copper germanide (space group I4/mmm) | r²SCAN | Vzz(Ge) 1.53 ×10²¹ V/m² | asymmetry parameter of the electric field gradient at Ge 0.00 | modulus of the germanium nuclear quadrupole coupling e²Qq/h 7.23 MHz | highest ν_NQR(Ge) 1.20 MHz
ZrPd (space group Cmcm) | r²SCAN | Vzz(Zr) 1.94 ×10²¹ V/m² | asymmetry parameter of the electric field gradient at Zr 0.65 | modulus of the zirconium nuclear quadrupole coupling e²Qq/h 8.25 MHz | highest ν_NQR(Zr) 2.31 MHz
ordered ZnSn0.5Si0.5As2 (space group I-42m) | r²SCAN | Vzz(Zn) -0.41 ×10²¹ V/m² | asymmetry parameter of the electric field gradient at Zn 0.00 | modulus of the zinc nuclear quadrupole coupling e²Qq/h 1.20 MHz | highest ν_NQR(Zn) 0.361 MHz | Vzz(Sn) 2.48 ×10²¹ V/m² | asymmetry parameter of the electric field gradient at Sn 0.00
MnGaSe3 (space group C2/m) | r2SCAN+rVV10 | Vzz(Mn) 3.08 ×10²¹ V/m² | asymmetry parameter of the electric field gradient at Mn 0.06 | modulus of the manganese nuclear quadrupole coupling e²Qq/h 24.6 MHz | highest ν_NQR(Mn) 7.38 MHz | Vzz(Ga) 9.61 ×10²¹ V/m² | asymmetry parameter of the electric field gradient at Ga 0.46
Pd2RhTe2 (space group Ibam) | r²SCAN | Vzz(Te) 9.42 ×10²¹ V/m² | asymmetry parameter of the electric field gradient at Te 0.50
GaAlSe3 (space group Cc) | r2SCAN+rVV10 | Vzz(Ga) -5.18 ×10²¹ V/m² | asymmetry parameter of the electric field gradient at Ga 0.28 | modulus of the gallium nuclear quadrupole coupling e²Qq/h 21.4 MHz | highest ν_NQR(Ga) 10.8 MHz | Vzz(Al) -1.86 ×10²¹ V/m² | asymmetry parameter of the electric field gradient at Al 0.25
SmRhH6 (space group R-3m) | r²SCAN | Vzz(Rh) -1.08 ×10²¹ V/m² | asymmetry parameter of the electric field gradient at Rh 0.00 | Vzz(H) 1.06 ×10²¹ V/m² | asymmetry parameter of the electric field gradient at H 0.33 | modulus of the hydrogen nuclear quadrupole coupling e²Qq/h 0.074 MHz | highest ν_NQR(H) 0.061 MHz
Rb5SbO4Cl2 (space group Amm2) | r2SCAN+rVV10 | Vzz(Sb) -2.44 ×10²¹ V/m² | asymmetry parameter of the electric field gradient at Sb 0.37 | modulus of the antimony nuclear quadrupole coupling e²Qq/h 32.0 MHz | highest ν_NQR(Sb) 9.36 MHz | Vzz(Cl) -2.64 ×10²¹ V/m² | asymmetry parameter of the electric field gradient at Cl 0.32
SrAgBeF5 (space group Cmcm) | r²SCAN | Vzz(Be) 0.077 ×10²¹ V/m² | asymmetry parameter of the electric field gradient at Be 0.17 | modulus of the beryllium nuclear quadrupole coupling e²Qq/h 0.098 MHz | highest ν_NQR(Be) 0.049 MHz
Rb2PdI2Br2 (space group Pmm2) | r2SCAN+rVV10 | Vzz(I) 59.9 ×10²¹ V/m² | asymmetry parameter of the electric field gradient at I 0.11 | modulus of the iodine nuclear quadrupole coupling e²Qq/h 997 MHz | highest ν_NQR(I) 298 MHz | Vzz(Br) 32.2 ×10²¹ V/m² | asymmetry parameter of the electric field gradient at Br 0.19
LaPt2Ge3 (space group I4/mmm) | r²SCAN | Vzz(La) 0.58 ×10²¹ V/m² | asymmetry parameter of the electric field gradient at La 0.00 | modulus of the lanthanum nuclear quadrupole coupling e²Qq/h 2.91 MHz | highest ν_NQR(La) 0.623 MHz
YRhSi2 (space group Cmcm) | r²SCAN | Vzz(Y) 3.40 ×10²¹ V/m² | asymmetry parameter of the electric field gradient at Y 0.17 | Vzz(Rh) 1.11 ×10²¹ V/m² | asymmetry parameter of the electric field gradient at Rh 0.07